Relaxed structures from a DFT study of CH3NCH2 adsorbed on Al-terminated D023-ZrAl3(110)

They can include metastable forms and reference structures, such as a clean host or a free molecule. Learned potentials proposed many of the starting structures, and made any amorphous part.

A slab (Al66C2H5NZr18), relaxed in rev-vdW-DF2 with the first 48 atoms held:
92
Lattice="12.1265 0 0 -0.2084 12.1247 0 0 0 25" pbc="T T F"
Al 6.063 0 6
Al 0.993 1.01 6
Al 8.05 2.021 6
Al 2.979 3.031 6
Al 10.036 4.042 6
Al 4.966 5.052 6
Al -0.104 6.062 6
Al 6.952 7.073 6
Al 1.882 8.083 6
Al 8.938 9.094 6
Al 3.869 10.104 6
Al 10.925 11.114 6
Al 3.529 0.505 7.417
Zr 10.662 1.439 7.417
Zr 5.437 2.602 7.417
Al 0.444 3.537 7.417
Al 7.502 4.546 7.417
Zr 2.508 5.481 7.417
Zr 9.41 6.644 7.417
Al 4.416 7.579 7.417
Al 11.474 8.588 7.417
Zr 6.481 9.523 7.417
Zr 1.256 10.685 7.417
Al 8.389 11.62 7.417
Al 6.063 0 8.834
Al 0.993 1.01 8.834
Al 8.05 2.021 8.834
Al 2.979 3.031 8.834
Al 10.036 4.042 8.834
Al 4.966 5.052 8.834
Al -0.104 6.062 8.834
Al 6.952 7.073 8.834
Al 1.882 8.083 8.834
Al 8.938 9.094 8.834
Al 3.869 10.104 8.834
Al 10.925 11.114 8.834
Zr 3.451 0.581 10.25
Al 10.584 1.516 10.25
Al 5.515 2.525 10.25
Zr 0.522 3.46 10.25
Zr 7.423 4.623 10.25
Al 2.43 5.558 10.25
Al 9.488 6.567 10.25
Zr 4.495 7.502 10.25
Zr 11.396 8.665 10.25
Al 6.403 9.599 10.25
Al 1.334 10.608 10.25
Zr 8.467 11.543 10.25
Al 8.068 2.027 11.638
Al -0.1 6.054 11.573
Al 1.882 8.087 11.58
Al 3.865 10.102 11.579
Al 5.86 12.122 11.579
Al 0.985 1.041 11.733
Al 2.958 3.016 11.721
Al 10.024 4.023 11.69
Al 4.987 5.06 11.715
Al 6.938 7.051 11.707
Al 8.95 9.122 11.708
Al 10.912 11.128 11.71
Zr 2.524 5.496 13.042
Zr 9.429 6.681 13.015
Zr 6.46 9.495 13.034
Zr 1.263 10.69 13.042
Zr 5.436 2.585 13.051
Zr 10.598 1.446 13.183
Al 7.522 4.551 13.328
Al 8.41 11.513 13.305
Al 3.447 0.577 13.419
Al 0.483 3.518 13.4
Al 4.499 7.495 13.442
Al 11.426 8.663 13.359
Al -0.045 6.164 14.215
Al 1.903 8.104 14.229
Al 3.861 10.097 14.227
Al 5.811 12.066 14.224
Al 7.899 1.897 14.316
Al 10.152 4.334 14.412
Al 1.003 1.049 14.541
Al 2.965 3.038 14.534
Al 5.027 5.038 14.537
Al 6.981 7.013 14.531
Al 8.947 9.1 14.523
Al 10.907 11.042 14.496
N 9.423 1.874 15.444
C 9.855 3.181 15.998
H 8.755 12.04 16.181
C 9.383 0.874 16.528
H 10.826 3.051 16.519
H 9.133 3.559 16.752
H 10.402 0.69 16.918
H 8.761 1.244 17.366

A slab (Al66C2H5NZr18), relaxed in rev-vdW-DF2 with the first 48 atoms held:
92
Lattice="12.1265 0 0 -0.2084 12.1247 0 0 0 25" pbc="T T F"
Al 6.063 0 6
Al 0.993 1.01 6
Al 8.05 2.021 6
Al 2.979 3.031 6
Al 10.036 4.042 6
Al 4.966 5.052 6
Al -0.104 6.062 6
Al 6.952 7.073 6
Al 1.882 8.083 6
Al 8.938 9.094 6
Al 3.869 10.104 6
Al 10.925 11.114 6
Al 3.529 0.505 7.417
Zr 10.662 1.439 7.417
Zr 5.437 2.602 7.417
Al 0.444 3.537 7.417
Al 7.502 4.546 7.417
Zr 2.508 5.481 7.417
Zr 9.41 6.644 7.417
Al 4.416 7.579 7.417
Al 11.474 8.588 7.417
Zr 6.481 9.523 7.417
Zr 1.256 10.685 7.417
Al 8.389 11.62 7.417
Al 6.063 0 8.834
Al 0.993 1.01 8.834
Al 8.05 2.021 8.834
Al 2.979 3.031 8.834
Al 10.036 4.042 8.834
Al 4.966 5.052 8.834
Al -0.104 6.062 8.834
Al 6.952 7.073 8.834
Al 1.882 8.083 8.834
Al 8.938 9.094 8.834
Al 3.869 10.104 8.834
Al 10.925 11.114 8.834
Zr 3.451 0.581 10.25
Al 10.584 1.516 10.25
Al 5.515 2.525 10.25
Zr 0.522 3.46 10.25
Zr 7.423 4.623 10.25
Al 2.43 5.558 10.25
Al 9.488 6.567 10.25
Zr 4.495 7.502 10.25
Zr 11.396 8.665 10.25
Al 6.403 9.599 10.25
Al 1.334 10.608 10.25
Zr 8.467 11.543 10.25
Al 6.06 0.017 11.565
Al 8.033 2.03 11.588
Al 10.027 4.046 11.583
Al -0.101 6.063 11.585
Al 1.885 8.084 11.587
Al 3.862 10.123 11.58
Al 0.991 1.01 11.706
Al 6.953 7.077 11.7
Al 8.959 9.114 11.714
Al 10.903 11.102 11.717
Al 2.977 3.004 11.756
Al 4.997 5.046 11.768
Zr 10.634 1.455 13.043
Zr 2.501 5.49 13.037
Zr 9.431 6.646 13.039
Zr 6.474 9.564 13.02
Zr 1.243 10.659 13.036
Zr 5.394 2.593 13.209
Al 3.43 0.525 13.3
Al 0.446 3.506 13.368
Al 7.411 4.653 13.402
Al 4.46 7.581 13.354
Al 11.403 8.654 13.412
Al 8.451 11.569 13.414
Al 8.044 2.043 14.244
Al 10.013 4.054 14.241
Al -0.093 6.073 14.241
Al 1.873 8.075 14.24
Al 3.856 10.108 14.236
Al 5.844 12.094 14.201
Al 0.991 1.013 14.506
Al 6.97 7.137 14.486
Al 8.944 9.116 14.534
Al 10.912 11.111 14.541
Al 2.844 3.047 14.611
Al 4.96 5.31 14.657
N 4.465 2.803 15.585
H 4.032 0.794 16.171
C 5.004 4.045 16.202
H 6.048 3.87 16.53
C 4.529 1.699 16.557
H 5.581 1.449 16.794
H 4.417 4.336 17.096
H 4.033 1.991 17.501

A slab (Al66C2H5NZr18), relaxed in rev-vdW-DF2 with the first 48 atoms held:
92
Lattice="12.1265 0 0 -0.2084 12.1247 0 0 0 25" pbc="T T F"
Al 6.063 0 6
Al 0.993 1.01 6
Al 8.05 2.021 6
Al 2.979 3.031 6
Al 10.036 4.042 6
Al 4.966 5.052 6
Al -0.104 6.062 6
Al 6.952 7.073 6
Al 1.882 8.083 6
Al 8.938 9.094 6
Al 3.869 10.104 6
Al 10.925 11.114 6
Al 3.529 0.505 7.417
Zr 10.662 1.439 7.417
Zr 5.437 2.602 7.417
Al 0.444 3.537 7.417
Al 7.502 4.546 7.417
Zr 2.508 5.481 7.417
Zr 9.41 6.644 7.417
Al 4.416 7.579 7.417
Al 11.474 8.588 7.417
Zr 6.481 9.523 7.417
Zr 1.256 10.685 7.417
Al 8.389 11.62 7.417
Al 6.063 0 8.834
Al 0.993 1.01 8.834
Al 8.05 2.021 8.834
Al 2.979 3.031 8.834
Al 10.036 4.042 8.834
Al 4.966 5.052 8.834
Al -0.104 6.062 8.834
Al 6.952 7.073 8.834
Al 1.882 8.083 8.834
Al 8.938 9.094 8.834
Al 3.869 10.104 8.834
Al 10.925 11.114 8.834
Zr 3.451 0.581 10.25
Al 10.584 1.516 10.25
Al 5.515 2.525 10.25
Zr 0.522 3.46 10.25
Zr 7.423 4.623 10.25
Al 2.43 5.558 10.25
Al 9.488 6.567 10.25
Zr 4.495 7.502 10.25
Zr 11.396 8.665 10.25
Al 6.403 9.599 10.25
Al 1.334 10.608 10.25
Zr 8.467 11.543 10.25
Al 6.065 0.008 11.585
Al 8.049 2.02 11.587
Al 10.043 4.037 11.586
Al -0.097 6.065 11.585
Al 1.881 8.084 11.587
Al 3.863 10.111 11.586
Al 1.008 1.026 11.742
Al 2.969 3.02 11.721
Al 4.98 5.066 11.716
Al 6.943 7.064 11.719
Al 8.948 9.104 11.716
Al 10.911 11.1 11.721
Zr 10.645 1.436 13.043
Zr 9.435 6.626 13.047
Zr 6.463 9.548 13.047
Zr 1.253 10.668 13.043
Zr 5.445 2.61 13.052
Zr 2.517 5.49 13.052
Al 3.42 0.592 13.366
Al 0.532 3.433 13.366
Al 7.461 4.611 13.401
Al 4.482 7.54 13.402
Al 11.412 8.638 13.411
Al 8.44 11.559 13.411
Al 6.045 0.019 14.242
Al 8.047 2.02 14.23
Al 10.05 4.025 14.244
Al -0.085 6.045 14.242
Al 1.881 8.081 14.23
Al 3.851 10.119 14.243
Al 5.026 5.114 14.514
Al 6.957 7.078 14.523
Al 8.942 9.097 14.522
Al 10.895 11.085 14.526
Al 0.901 0.924 14.715
Al 3.069 3.125 14.715
N 2.586 2.629 16.392
C 1.567 1.597 16.505
H 1.953 0.724 17.079
H 0.688 1.974 17.076
H 3.861 3.901 17.481
C 3.091 3.131 17.649
H 3.543 2.32 18.256
H 2.281 3.582 18.256

A slab (Al66C2H5NZr18), relaxed in rev-vdW-DF2 with the first 48 atoms held:
92
Lattice="12.1265 0 0 -0.2084 12.1247 0 0 0 25" pbc="T T F"
Al 6.063 0 6
Al 0.993 1.01 6
Al 8.05 2.021 6
Al 2.979 3.031 6
Al 10.036 4.042 6
Al 4.966 5.052 6
Al -0.104 6.062 6
Al 6.952 7.073 6
Al 1.882 8.083 6
Al 8.938 9.094 6
Al 3.869 10.104 6
Al 10.925 11.114 6
Al 3.529 0.505 7.417
Zr 10.662 1.439 7.417
Zr 5.437 2.602 7.417
Al 0.444 3.537 7.417
Al 7.502 4.546 7.417
Zr 2.508 5.481 7.417
Zr 9.41 6.644 7.417
Al 4.416 7.579 7.417
Al 11.474 8.588 7.417
Zr 6.481 9.523 7.417
Zr 1.256 10.685 7.417
Al 8.389 11.62 7.417
Al 6.063 0 8.834
Al 0.993 1.01 8.834
Al 8.05 2.021 8.834
Al 2.979 3.031 8.834
Al 10.036 4.042 8.834
Al 4.966 5.052 8.834
Al -0.104 6.062 8.834
Al 6.952 7.073 8.834
Al 1.882 8.083 8.834
Al 8.938 9.094 8.834
Al 3.869 10.104 8.834
Al 10.925 11.114 8.834
Zr 3.451 0.581 10.25
Al 10.584 1.516 10.25
Al 5.515 2.525 10.25
Zr 0.522 3.46 10.25
Zr 7.423 4.623 10.25
Al 2.43 5.558 10.25
Al 9.488 6.567 10.25
Zr 4.495 7.502 10.25
Zr 11.396 8.665 10.25
Al 6.403 9.599 10.25
Al 1.334 10.608 10.25
Zr 8.467 11.543 10.25
Al 6.07 0.009 11.597
Al 8.075 2.037 11.634
Al 10.021 4.017 11.633
Al 12.013 6.056 11.597
Al 1.885 8.084 11.59
Al 3.867 10.101 11.59
Al 1.004 1.019 11.707
Al 2.96 3.02 11.722
Al 4.974 5.069 11.715
Al 6.935 7.064 11.715
Al 8.949 9.114 11.722
Al 10.916 11.104 11.707
Zr 5.436 2.603 13.041
Zr 2.509 5.499 13.049
Zr 9.408 6.645 13.041
Zr 6.464 9.522 13.049
Zr 10.684 1.418 13.084
Zr 1.246 10.695 13.082
Al 7.429 4.618 13.285
Al 3.498 0.561 13.379
Al 0.499 3.499 13.377
Al 4.484 7.512 13.431
Al 11.417 8.618 13.379
Al 8.429 11.566 13.377
Al 1.886 8.087 14.247
Al 3.865 10.1 14.247
Al 7.968 2.013 14.303
Al 10.042 4.124 14.302
Al -0.098 6.075 14.261
Al 5.843 12.119 14.261
Al 1.081 1.038 14.513
Al 2.966 3.034 14.542
Al 4.998 5.056 14.55
Al 6.949 7.041 14.55
Al 8.936 9.108 14.542
Al 10.899 11.026 14.513
C 10.33 1.768 15.576
N 9.259 2.82 15.558
H 9.962 0.89 16.145
H 11.202 2.152 16.144
H 8.024 4.035 16.783
C 8.809 3.27 16.895
H 8.403 2.422 17.471
H 9.652 3.703 17.459

A slab (Al66C2H5NZr18), relaxed in rev-vdW-DF2 with the first 48 atoms held:
92
Lattice="12.1265 0 0 -0.2084 12.1247 0 0 0 25" pbc="T T F"
Al 6.063 0 6
Al 0.993 1.01 6
Al 8.05 2.021 6
Al 2.979 3.031 6
Al 10.036 4.042 6
Al 4.966 5.052 6
Al -0.104 6.062 6
Al 6.952 7.073 6
Al 1.882 8.083 6
Al 8.938 9.094 6
Al 3.869 10.104 6
Al 10.925 11.114 6
Al 3.529 0.505 7.417
Zr 10.662 1.439 7.417
Zr 5.437 2.602 7.417
Al 0.444 3.537 7.417
Al 7.502 4.546 7.417
Zr 2.508 5.481 7.417
Zr 9.41 6.644 7.417
Al 4.416 7.579 7.417
Al 11.474 8.588 7.417
Zr 6.481 9.523 7.417
Zr 1.256 10.685 7.417
Al 8.389 11.62 7.417
Al 6.063 0 8.834
Al 0.993 1.01 8.834
Al 8.05 2.021 8.834
Al 2.979 3.031 8.834
Al 10.036 4.042 8.834
Al 4.966 5.052 8.834
Al -0.104 6.062 8.834
Al 6.952 7.073 8.834
Al 1.882 8.083 8.834
Al 8.938 9.094 8.834
Al 3.869 10.104 8.834
Al 10.925 11.114 8.834
Zr 3.451 0.581 10.25
Al 10.584 1.516 10.25
Al 5.515 2.525 10.25
Zr 0.522 3.46 10.25
Zr 7.423 4.623 10.25
Al 2.43 5.558 10.25
Al 9.488 6.567 10.25
Zr 4.495 7.502 10.25
Zr 11.396 8.665 10.25
Al 6.403 9.599 10.25
Al 1.334 10.608 10.25
Zr 8.467 11.543 10.25
Al 8.057 2.023 11.585
Al 10.035 4.041 11.587
Al 12.017 6.069 11.586
Al 1.884 8.091 11.585
Al 3.868 10.103 11.587
Al 5.862 12.119 11.586
Al 1.007 1.024 11.717
Al 2.97 3.022 11.718
Al 4.975 5.061 11.716
Al 6.938 7.058 11.72
Al 8.953 9.108 11.742
Al 10.914 11.103 11.721
Zr 5.462 2.583 13.047
Zr 2.489 5.505 13.047
Zr 9.406 6.624 13.042
Zr 6.461 9.519 13.042
Zr 10.67 1.447 13.052
Zr 1.264 10.693 13.052
Al 3.487 0.568 13.402
Al 0.508 3.496 13.402
Al 7.439 4.594 13.411
Al 4.465 7.517 13.411
Al 11.367 8.672 13.364
Al 8.475 11.514 13.364
Al 8.068 2.001 14.242
Al 10.034 4.037 14.23
Al 12.004 6.075 14.243
Al 1.862 8.101 14.242
Al 3.864 10.102 14.23
Al 5.868 12.107 14.243
Al 1.052 1.07 14.514
Al 2.983 3.035 14.522
Al 4.968 5.054 14.521
Al 6.92 7.04 14.524
Al 8.845 8.998 14.709
Al 11.012 11.202 14.714
N 10.518 10.706 16.387
C 9.503 9.67 16.499
H 9.891 8.797 17.07
H 8.621 10.041 17.069
H 11.774 11.997 17.477
C 11.011 11.219 17.645
H 10.194 11.664 18.247
H 11.468 10.415 18.256
